Mg3CdO4 in Cm
functional: DFT-HSE06
formation energy: -2.25 eV/atom

Zr7Ir3 in P63mc
functional: DFT-r2SCAN
formation energy: -0.66 eV/atom